Calculated properties

| Formula | Symmetry | Functional | Density [g/cm³] | avg. NN distance rNN [Å] | Cell parameter a [Å] | Cell length c [Å] | Average distance from the Na site to its 4 nearest neighbors [Å] |
|---|---|---|---|---|---|---|---|
| InNaSe2 | I-42d, No. 122 | DFT-PBEsol | 4.100 | 2.660 | 6.777 | 10.43 | 2.882 |